Simulation summary

* Ca2LaIr (Cmcm): r²SCAN+rVV10 permittivity at 633 nm (ε1) -1.7, permittivity at 633 nm (ε2) 13
* Co7B3 (P63mc): r²SCAN mean Bader charge (Co) 0.17 e, mean Bader charge (B) -0.40 e